{"formula": "HfZrO₄", "sg": "No. 7", "case": "manganese-on-hafnium substitution (MnHf), polar orthorhombic phase, Hf and Zr in alternate (001) planes, charge +1, spin 2, about C1 symmetry, nucleus: Mn with 6 O at 1.87 to 1.99 Å, part of the defect and with the most spin", "xc": "r2SCAN on HSE06 geometries", "remark": "a state with opposed spins is lower; the ground state is unsure", "net spin within the atom's Voronoi cell [electrons]": 2.843}
{"formula": "HfO2", "sg": "Pca21", "case": "Ti on Hf's site, charge +2, spin 1, about C1 symmetry, nucleus: Hf with 7 O at 2.02 to 2.28 Å, 2.28 Å from the atom with the most spin", "xc": "DFT-HSE06", "remark": "a lower, rearranged state exists; the electron may be partly the host's own", "net spin within the atom's Voronoi cell [electrons]": -0.010, "p-projected spin magnetization within the atom's PAW sphere [electrons]": -0.001, "d-projected spin magnetization within the atom's PAW sphere [electrons]": -0.010}
{"formula": "cubic diamond (C)", "case": "magnesium–germanium complex (MgC–GeC), charge +1, spin 1/2, about Cs symmetry, nucleus: C with 4 C at 1.48 to 1.57 Å, 1.48 Å from the atom with the most spin, mean of 2 alike", "xc": "r2SCAN on HSE06 geometries", "net spin within the atom's Voronoi cell [electrons]": 0.007}
{"formula": "α-Al₂O₃", "sg": "No. 167", "case": "zinc–fluorine complex (ZnAl–FO), charge -1, spin 1/2, about C1 symmetry, nucleus: F with 2 Al at 1.75 to 2.10 Å and 1 Zn at 2.06 Å, part of the defect, 2.06 Å from the atom with the most spin", "xc": "PBEsol on HSE06 geometries", "remark": "this charge is never the stable one", "net spin within the atom's Voronoi cell [electrons]": 0.138}
{"formula": "cubic Y₂O₃", "sg": "No. 206", "case": "hafnium–aluminum complex (HfY–AlY), charge 0, spin 1/2, on the Y site with 6 O at a mean 2.28 Å and the Y site with 6 O at a mean 2.28 Å, about C1 symmetry, nucleus: Y with 6 O at 2.24 to 2.52 Å, with the most spin", "xc": "r2SCAN on HSE06 geometries", "net spin within the atom's Voronoi cell [electrons]": 0.204}
{"formula": "zinc blende SiGe", "case": "iron-on-silicon substitution (FeSi), an ordered alloy, charge -2, spin 2, about Td symmetry, nucleus: Si with 4 Ge at 2.38 to 2.40 Å, 3.94 Å from the atom with the most spin, mean of 12 alike", "xc": "DD-PBE0 on HSE06 geometries", "net spin within the atom's Voronoi cell [electrons]": 0.031}
{"formula": "wurtzite AlN", "sg": "P63mc", "case": "Zr on Al's site, charge 0, spin 1/2, about Cs symmetry, nucleus: Al with 4 N at 1.85 to 1.90 Å, 3.2 Å from the atom with the most spin, mean of 2 alike", "xc": "DD-PBE0 on HSE06 geometries", "net spin within the atom's Voronoi cell [electrons]": 0.007}
{"formula": "HfSiO₄", "sg": "No. 141", "case": "cobalt-on-hafnium substitution (CoHf), charge +1, spin 3, about C1 symmetry, nucleus: Si with 4 O at 1.59 to 1.67 Å, 3.34 Å from the atom with the most spin", "xc": "r2SCAN on HSE06 geometries", "remark": "a lower, rearranged state exists; the ground state is unsure", "net spin within the atom's Voronoi cell [electrons]": -0.012}